Within r²SCAN shifted to the HSE06 gap, Ge1 I6 K2 O18 [#148] is found to have a refractive index at 589 nm (across c) of 2.04 and a refractive index at 589 nm (along c) of 2.11.